Relaxed structures from a DFT study of Ni(CH3NC(CH3)NCH2)(Me-amd) adsorbed on Ni/Si-terminated NiSi(010) (axes b < a < c)

They can include metastable forms and reference structures, such as a clean host or a free molecule. Learned potentials proposed many of the starting structures, and made any amorphous part.

A slab (C8H17N4Ni61Si60), relaxed in rev-vdW-DF2 with the first 48 atoms held:
150
Lattice="15.2252 0 0 -4.7476 11.3801 0 0 0 25" pbc="T T F"
Ni 6.304 1.151 6
Ni 13.917 1.151 6
Ni 0.941 2.584 6
Ni 8.554 2.584 6
Si 3.21 2.788 6
Si 10.822 2.788 6
Si -1.292 3.429 6
Si 6.32 3.429 6
Ni 2.184 4.944 6
Ni 9.797 4.944 6
Ni 4.434 6.378 6
Ni 12.046 6.378 6
Si -0.91 6.582 6
Si 6.702 6.582 6
Si 2.2 7.222 6
Si 9.813 7.222 6
Ni -1.936 8.738 6
Ni 5.677 8.738 6
Ni 0.314 10.171 6
Ni 7.926 10.171 6
Si 2.582 10.375 6
Si 10.195 10.375 6
Si -1.92 11.015 6
Si 5.693 11.015 6
Si 4.785 0.365 7.682
Si 12.397 0.365 7.682
Si 0.283 1.005 7.682
Si 7.895 1.005 7.682
Ni 2.552 1.209 7.682
Ni 10.164 1.209 7.682
Ni 4.801 2.643 7.682
Ni 12.414 2.643 7.682
Si 0.665 4.158 7.682
Si 8.277 4.158 7.682
Si 3.775 4.798 7.682
Si 11.388 4.798 7.682
Ni -1.569 5.003 7.682
Ni 6.044 5.003 7.682
Ni 0.681 6.436 7.682
Ni 8.294 6.436 7.682
Si 4.157 7.952 7.682
Si 11.77 7.952 7.682
Si -0.345 8.592 7.682
Si 7.268 8.592 7.682
Ni 1.924 8.796 7.682
Ni 9.537 8.796 7.682
Ni -3.439 10.229 7.682
Ni 4.174 10.229 7.682
Si 3.11 2.898 9.227
Si 6.434 3.352 9.244
Si 9.897 7.114 9.237
Si 10.081 10.472 9.216
Si -1.806 10.913 9.203
Si 6.596 6.659 9.256
Ni 6.366 1.08 9.387
Ni 13.848 1.206 9.386
Ni 8.611 2.524 9.396
Ni 0.854 2.648 9.407
Si 10.901 2.717 9.449
Si -1.36 3.491 9.437
Ni 9.85 4.858 9.39
Ni 2.111 4.979 9.39
Ni 12.092 6.307 9.38
Ni 4.34 6.418 9.412
Si -0.861 6.515 9.421
Si 2.116 7.25 9.417
Ni -1.904 8.655 9.351
Ni 5.603 8.767 9.384
Ni 0.359 10.11 9.357
Ni 7.844 10.206 9.359
Si 2.624 10.322 9.392
Si 5.631 11.049 9.405
Ni 2.586 1.198 10.66
Ni 4.81 2.657 10.707
Ni 9.54 8.781 10.696
Ni -3.447 10.238 10.662
Ni 6.04 4.986 10.781
Ni 8.269 6.44 10.762
Si 4.715 0.407 10.91
Si 0.344 0.922 10.902
Si 11.688 7.985 10.924
Si 7.302 8.536 10.943
Si 8.212 4.184 10.965
Si 3.79 4.727 10.976
Si -0.386 8.664 11.135
Ni 1.902 8.78 11.145
Si 12.47 0.357 11.167
Si 7.873 0.978 11.192
Ni 10.182 1.145 11.202
Si 11.422 4.866 11.176
Ni 0.613 6.496 11.198
Si 4.089 7.944 11.188
Ni 4.124 10.228 11.157
Ni 12.417 2.665 11.294
Si 0.739 4.177 11.251
Ni -1.513 4.959 11.262
Ni 6.032 1.284 12.54
Ni 1.217 2.264 12.491
Ni 9.584 5.135 12.519
Ni 4.535 6.201 12.543
Ni -2.244 8.999 12.514
Ni 8.198 9.918 12.531
Ni 14.15 0.867 12.584
Si 3.518 2.65 12.614
Ni 8.324 2.677 12.589
Si 10.523 3.002 12.595
Si 6.205 3.606 12.635
Si 6.86 6.452 12.609
Ni 11.801 6.571 12.621
Si 9.641 7.481 12.62
Ni 5.805 8.518 12.563
Si 10.536 10.195 12.632
Ni -0.004 10.354 12.574
Si 5.976 10.732 12.626
Si -2.134 11.341 12.642
Ni 2.4 4.681 12.699
Si -1.2 6.888 12.679
Si 2.282 10.481 12.743
Si -1.002 3.136 12.783
Si 2.297 7.054 12.903
Ni 0.487 5.812 13.691
H 3.96 9.193 14.141
N 2.106 8.238 14.343
C 2.906 9.466 14.311
N -1.213 3.546 14.537
H 12.013 4.181 14.662
N 0.88 4.382 15.04
N 0.183 7.148 15.049
H 12.238 2.453 15.069
C 12.686 3.458 15.156
C 1.014 8.17 15.155
H 2.856 10.023 15.253
C -0.114 3.605 15.373
H 2.745 5.196 15.531
H 0.685 10.239 15.61
H 2.633 3.442 15.796
H -1.375 6 15.818
H -1.708 7.74 15.842
C 2.08 4.394 15.874
C -0.919 6.981 15.992
C 0.774 9.279 16.145
H 12.735 3.733 16.219
H 0.825 2.104 16.561
C -0.076 2.736 16.602
H 14.276 2.079 16.656
H -0.15 9.125 16.707
H 1.834 4.57 16.936
H 1.608 9.369 16.858
H -0.576 7.016 17.04
H -0.013 3.327 17.53

A slab (C8H17N4Ni61Si60), relaxed in rev-vdW-DF2 with the first 48 atoms held:
150
Lattice="15.2252 0 0 -4.7476 11.3801 0 0 0 25" pbc="T T F"
Ni 6.304 1.151 6
Ni 13.917 1.151 6
Ni 0.941 2.584 6
Ni 8.554 2.584 6
Si 3.21 2.788 6
Si 10.822 2.788 6
Si -1.292 3.429 6
Si 6.32 3.429 6
Ni 2.184 4.944 6
Ni 9.797 4.944 6
Ni 4.434 6.378 6
Ni 12.046 6.378 6
Si -0.91 6.582 6
Si 6.702 6.582 6
Si 2.2 7.222 6
Si 9.813 7.222 6
Ni -1.936 8.738 6
Ni 5.677 8.738 6
Ni 0.314 10.171 6
Ni 7.926 10.171 6
Si 2.582 10.375 6
Si 10.195 10.375 6
Si -1.92 11.015 6
Si 5.693 11.015 6
Si 4.785 0.365 7.682
Si 12.397 0.365 7.682
Si 0.283 1.005 7.682
Si 7.895 1.005 7.682
Ni 2.552 1.209 7.682
Ni 10.164 1.209 7.682
Ni 4.801 2.643 7.682
Ni 12.414 2.643 7.682
Si 0.665 4.158 7.682
Si 8.277 4.158 7.682
Si 3.775 4.798 7.682
Si 11.388 4.798 7.682
Ni -1.569 5.003 7.682
Ni 6.044 5.003 7.682
Ni 0.681 6.436 7.682
Ni 8.294 6.436 7.682
Si 4.157 7.952 7.682
Si 11.77 7.952 7.682
Si -0.345 8.592 7.682
Si 7.268 8.592 7.682
Ni 1.924 8.796 7.682
Ni 9.537 8.796 7.682
Ni -3.439 10.229 7.682
Ni 4.174 10.229 7.682
Si 3.122 2.876 9.237
Si -1.838 10.947 9.245
Si 6.433 3.374 9.256
Si 6.614 6.635 9.287
Si 9.869 7.141 9.269
Si 10.112 10.449 9.253
Ni 6.358 1.09 9.377
Ni 13.869 1.186 9.394
Ni 8.6 2.533 9.387
Ni 0.883 2.618 9.371
Si 10.88 2.735 9.428
Si -1.333 3.458 9.39
Ni 9.834 4.881 9.379
Ni 2.129 4.973 9.37
Ni 12.08 6.329 9.367
Ni 4.35 6.402 9.424
Si -0.864 6.537 9.409
Si 2.13 7.248 9.416
Ni -1.91 8.677 9.357
Ni 5.614 8.757 9.382
Ni 0.342 10.121 9.358
Ni 7.864 10.197 9.352
Si 2.608 10.329 9.385
Si 5.636 11.038 9.398
Ni 4.822 2.655 10.702
Ni 2.583 1.222 10.776
Ni 8.266 6.439 10.846
Ni 9.537 8.79 10.782
Ni -3.441 10.245 10.754
Si 4.728 0.398 10.927
Ni 6.03 4.974 10.851
Si 11.698 7.984 10.941
Si 0.36 0.962 10.958
Si 8.234 4.178 10.987
Si 3.754 4.708 11.027
Si 7.294 8.552 10.967
Si 12.426 0.362 11.117
Si 11.424 4.831 11.132
Ni -1.517 4.97 11.129
Si -0.371 8.64 11.122
Ni 4.116 10.237 11.136
Si 7.865 0.988 11.178
Ni 10.172 1.168 11.167
Ni 12.409 2.658 11.236
Si 0.796 4.162 11.176
Ni 0.636 6.475 11.191
Si 4.082 7.954 11.159
Ni 1.903 8.775 11.151
Ni 14.084 0.941 12.55
Ni 9.656 5.07 12.531
Ni 4.462 6.235 12.539
Ni -2.172 8.923 12.514
Ni 8.117 10.004 12.532
Ni 6.038 1.277 12.562
Si 3.601 2.559 12.619
Ni 8.391 2.653 12.59
Si -0.994 3.202 12.608
Si 6.763 6.506 12.605
Ni 11.864 6.509 12.586
Si 9.717 7.394 12.624
Ni 5.758 8.574 12.556
Ni 0.036 10.316 12.572
Si 10.438 10.25 12.641
Si 5.926 10.799 12.632
Ni 1.229 2.328 12.672
Si 10.611 2.963 12.678
Si 6.28 3.571 12.663
Si -1.142 6.814 12.674
Si 2.314 10.475 12.745
Si -2.105 11.252 12.689
Ni 2.384 4.603 12.817
Si 2.273 7.068 12.95
Ni 0.505 5.837 13.84
H 4.022 9.197 14.117
N -0.622 3.889 14.226
C 2.975 9.478 14.312
N 2.169 8.259 14.389
C 0.698 3.296 14.56
N 1.599 4.353 14.655
H 12.72 4.454 14.938
N 0.242 7.217 15.149
C 1.09 8.224 15.223
H 2.958 10.056 15.243
H -0.012 1.413 15.335
C 13.585 3.866 15.285
H 13.231 2.844 15.508
H 3.342 3.451 15.503
H 1.716 1.703 15.611
C 0.729 2.184 15.584
H 3.259 5.229 15.568
C 2.662 4.311 15.652
H -1.619 6.417 15.662
H 0.712 10.293 15.68
C -0.944 7.204 16.008
H -1.507 8.15 15.953
H -1.251 4.315 16.212
C 0.906 9.346 16.211
H 0.509 2.571 16.599
H 2.236 4.247 16.67
H 1.813 9.482 16.817
H 0.071 9.159 16.889
H -0.683 6.995 17.06

A slab (C8H17N4Ni61Si60), relaxed in rev-vdW-DF2 with the first 48 atoms held:
150
Lattice="15.2252 0 0 -4.7476 11.3801 0 0 0 25" pbc="T T F"
Ni 6.304 1.151 6
Ni 13.917 1.151 6
Ni 0.941 2.584 6
Ni 8.554 2.584 6
Si 3.21 2.788 6
Si 10.822 2.788 6
Si -1.292 3.429 6
Si 6.32 3.429 6
Ni 2.184 4.944 6
Ni 9.797 4.944 6
Ni 4.434 6.378 6
Ni 12.046 6.378 6
Si -0.91 6.582 6
Si 6.702 6.582 6
Si 2.2 7.222 6
Si 9.813 7.222 6
Ni -1.936 8.738 6
Ni 5.677 8.738 6
Ni 0.314 10.171 6
Ni 7.926 10.171 6
Si 2.582 10.375 6
Si 10.195 10.375 6
Si -1.92 11.015 6
Si 5.693 11.015 6
Si 4.785 0.365 7.682
Si 12.397 0.365 7.682
Si 0.283 1.005 7.682
Si 7.895 1.005 7.682
Ni 2.552 1.209 7.682
Ni 10.164 1.209 7.682
Ni 4.801 2.643 7.682
Ni 12.414 2.643 7.682
Si 0.665 4.158 7.682
Si 8.277 4.158 7.682
Si 3.775 4.798 7.682
Si 11.388 4.798 7.682
Ni -1.569 5.003 7.682
Ni 6.044 5.003 7.682
Ni 0.681 6.436 7.682
Ni 8.294 6.436 7.682
Si 4.157 7.952 7.682
Si 11.77 7.952 7.682
Si -0.345 8.592 7.682
Si 7.268 8.592 7.682
Ni 1.924 8.796 7.682
Ni 9.537 8.796 7.682
Ni -3.439 10.229 7.682
Ni 4.174 10.229 7.682
Si 3.107 2.895 9.213
Si 6.452 3.363 9.243
Si 9.875 7.125 9.248
Si 10.067 10.477 9.212
Si -1.813 10.921 9.2
Si 6.59 6.645 9.274
Ni -1.923 8.668 9.349
Ni 0.362 10.121 9.328
Ni 6.387 1.079 9.391
Ni 13.855 1.217 9.359
Ni 8.616 2.525 9.397
Ni 0.856 2.656 9.43
Si 10.897 2.721 9.442
Si -1.339 3.514 9.447
Ni 9.847 4.868 9.384
Ni 2.117 4.97 9.391
Ni 12.076 6.314 9.378
Ni 4.331 6.394 9.44
Si -0.89 6.53 9.385
Si 2.128 7.239 9.393
Ni 5.6 8.761 9.395
Ni 7.84 10.212 9.378
Si 2.639 10.328 9.393
Si 5.629 11.048 9.42
Ni 4.826 2.646 10.647
Ni -3.466 10.247 10.647
Ni 2.576 1.202 10.669
Ni 9.529 8.793 10.722
Ni 6.02 4.963 10.818
Ni 8.262 6.441 10.794
Si 4.725 0.404 10.875
Si 0.314 0.929 10.931
Si 11.673 7.99 10.917
Si 8.229 4.185 10.973
Si 7.29 8.546 10.964
Si 3.734 4.642 11.07
Ni 0.587 6.563 11.119
Si -0.392 8.69 11.111
Ni 1.9 8.792 11.076
Si 12.543 0.364 11.211
Si 7.886 0.976 11.215
Ni 10.203 1.15 11.216
Ni 12.437 2.664 11.242
Si 11.436 4.853 11.165
Si 4.072 7.93 11.19
Ni 4.113 10.216 11.2
Si 0.939 4.231 11.295
Ni -1.491 4.985 11.314
Ni 9.631 5.109 12.519
Ni 4.492 6.175 12.538
Ni -2.266 9.021 12.491
Ni 6.005 1.29 12.556
Ni 1.327 2.178 12.604
Si 3.739 2.402 12.644
Ni 8.395 2.671 12.586
Si -0.963 3.156 12.613
Si 6.29 3.593 12.645
Si 6.815 6.475 12.602
Ni 11.825 6.572 12.604
Si 9.646 7.448 12.625
Ni 5.769 8.53 12.569
Ni 8.179 9.921 12.567
Si 10.517 10.162 12.617
Ni -0.022 10.367 12.551
Si 5.968 10.742 12.63
Si -2.148 11.323 12.63
Ni 14.222 0.877 12.705
Si 10.615 2.992 12.673
Si -1.173 6.951 12.704
Si 2.255 10.421 12.739
Si 2.267 6.828 12.784
Ni 2.549 4.32 13.035
Ni 0.442 5.424 13.309
N 1.822 8.053 14.174
H 3.717 8.93 14.205
N -0.759 2.637 14.295
C 2.669 9.25 14.303
C 0.713 2.726 14.448
N 1.215 4.098 14.528
N -0.231 6.963 14.501
C 0.641 7.989 14.786
H 12.561 2.922 15.105
H -1.765 5.743 15.226
H 0.851 0.762 15.315
H 2.542 9.739 15.277
H 0.352 10.055 15.261
H 2.325 1.739 15.521
C 1.227 1.775 15.515
C 13.604 2.851 15.455
C -1.244 6.658 15.534
H -2.006 7.449 15.625
H 2.086 5.582 15.734
C 1.741 4.543 15.829
C 0.249 9.072 15.752
H -1.368 3.781 15.993
H -0.788 8.973 16.08
H 13.674 2.006 16.157
H 2.598 3.937 16.166
H 0.888 2.074 16.525
H -0.765 6.485 16.51
H 0.963 4.499 16.614
H 0.904 9.072 16.639
